Computed values

Crystal	Symmetry	System	experiment	Functional	Remark	Result
Au2Sn	I4/mmm	(101) surface, 13.6 Å film	-	TASK	-	electronic density of states near the Fermi level (within about 0.2 eV) 0.292 states/eV per atom
Rb2LiCrBr6	P-3m1	(10-10) surface, 6.3 Å film	-	HISS	-	maximum spin magnetic moment on a single atom 3.054 μB
Ru4Co5Ir3	C2	-	-	r2SCAN+rVV10	-	electronic density of states near the Fermi level (within about 0.4 eV) 1.187 states/eV per atom
Sr3Zn8Ga3	C2/m	neutral Ga monovacancy (4-fold site), 28-atom cell, from the pure elements	-	PBEsol	doubtful: a label or description may not fit the structure that was computed	ΔEf 1.23 eV
ScTi2Ga4	I4/mmm	neutral Sc-on-Ga antisite, 28-atom cell, from the pure elements	-	HSE06	doubtful: it includes the strain energy of another functional's geometry	ΔEf 1.61 eV
GeO2	C2/m	(100) surface, 13.7 Å film	bulk GeO2 (rutile, P42/mnm): optical gap = 5.35 eV (direct-allowed transition)	r2SCAN+rVV10	-	calculated bandgap energy 3.12 eV
Cu5Sb	C2/m	-	-	PBEsol	-	electronic density of states near the Fermi level (within about 0.4 eV) 0.284 states/eV per atom
NiAg8	I4/mmm	neutral H interstitial, 27-atom cell	-	LDA	-	electronic density of states near the Fermi level (within about 0.4 eV) 0.353 states/eV per atom
Hf3Si2	P4/mbm	Ir at the Si position, 1 in 12	-	PBEsol	-	substitution energy 1.06 eV
InGa3Se3S	Pm	2D form, 2 layers	-	HSE06+D3	-	cleaving energy 0.20 J m-2
Cu2Ga2Te3S	C2	-	-	r²SCAN	-	formation enthalpy -0.41 eV per atom
Ba3OS2	P-3m1	neutral Ba vacancy (next to 6 S), 24-atom cell, from the pure elements	-	PBEsol	-	ΔEf 7.28 eV
BaPd4SnP2	P4/mmm	-	-	HSE06	-	electronic density of states near the Fermi level (within about 0.4 eV) 0.445 states/eV per atom
ZnCr2Te4	Fd-3m	neutral Zn antisite on the Cr site, 28-atom cell	-	r²SCAN	-	average outward breathing displacement of the defect's nearest neighbours 0.047 Å; largest atomic shift in the host crystal 0.064 Å
LaAuS2	Pmma	neutral Au monovacancy, 32-atom cell	-	HSE06	-	calculated widest DOS gap near the Fermi level EF 0.946 eV; calculated energy gap between occupied and unoccupied states 0.000 eV
La2Ga2Te2SeS	Pm	-	-	PBEsol	-	directionally averaged hole effective mass (harmonic mean) 0.308 m0; shear modulus (VRH average) 32.64 GPa; modulus of elasticity (Hill average) 82.23 GPa; largest normal-mode wavenumber at the simulation cell's Brillouin-zone center 209.1 cm-1; alloy formation enthalpy from the Pm parent compounds LaGaTeSe and LaGaTeS 1.372 meV per atom; isotropic Poisson ratio (VRH) 0.260